Task: estimate the ωB97M-V//ωB97X-D3(BJ) result for the gas-phase ligand-exchange reaction TaBr5 + AlI3 → TaBr4I + AlBrI2 (remark: not checked against measurements).
Answer: reaction enthalpy at 298 K 2.4 kJ/mol, Gibbs energy of reaction at 100 °C and 1 bar -4.2 kJ/mol, Gibbs energy of reaction at 200 °C and 1 bar -6.0 kJ/mol, Gibbs energy of reaction at 300 °C and 1 bar -7.7 kJ/mol and Gibbs energy of reaction at 400 °C and 1 bar -9.4 kJ/mol

Task: estimate the r2SCAN-D4//PBE0-D3(BJ) result for the gas-phase reaction W(OtBu)6 + H2O → W(OH)(OtBu)5 + tBuOH (remark: not checked against measurements).
Answer: reaction enthalpy at 298 K -5.3 kJ/mol